compound & case & functional & remark & onset energy of the oxygen K-edge NEXAFS spectrum at the 0.25 Mb level [eV] & spectral centroid E$_{c}$ of the oxygen K-edge absorption in the range 528 to 548 eV [eV] & energy of the 1st of 2 peaks in the oxygen K-edge X-ray absorption spectrum [eV] & photon energy of O K-edge absorption peak 2 of 2 [eV] \\
\hline
amorphous InGaZnO$_{4}$ (a-InGaZnO$_{4}$) & O atom (of a hydroxyl; neighbours Ga at 1.86 Å (which has 5 O), In at 2.17 Å (6 O); H at 1.035 Å; 1.03 Å from the defect) at interstitial H (charge +1; as a hydroxyl; nearest metals Ga at 2.3 Å, Zn at 2.6 Å, In at 2.8 Å, In at 2.9 Å and In at 3.0 Å), broadening of 1 eV, energy axis shifted so the ZnO peak matches experiment & r2SCAN with half a core hole & such values missed their lab check; a learned potential made the glass; includes a lasting rearrangement of the glass & 533.15 & 540.30 & 538.8 & 541.5 \\